r2SCAN meta-GGA gives SrBaCs2Cl6 [P4/m] (remark: doubtful: the cell and its end members may not have kept one structure) a CsSrCl3–CsBaCl3 mixing energy (P4/mbm endmembers as reference) of 4.698 meV per atom.